PBEsol predicts that Ag2Bi2S3Te3 in Cm has an average distance from the Bi site to its first coordination shell of 2.823 angstrom. rVV10 gives Bi4SeTe5 in Cm an average distance from the Bi site to its first coordination shell of 3.139 angstrom. PBEsol gives AlBiO3 in Cm an average distance from the Bi site to its first coordination shell of 2.323 angstrom. PBEsol gives Ag3Au2Bi2In5 in Cm an average distance from the Bi site to its first coordination shell of 3.392 angstrom. PBE+D3(BJ) predicts that bismuth sulfide in C2/m has an average distance from the Bi site to its first coordination shell of 2.794 angstrom.